Calculated properties

compound  symmetry  case  functional  strain energy Es [meV per atom]  uniaxial stress (+ tensile, − compressive) [GPa]
GaIn2Na3O6  P-31m  +2% uniaxial deformation along [0001], cell otherwise fixed  PBEsol  3.095  4.056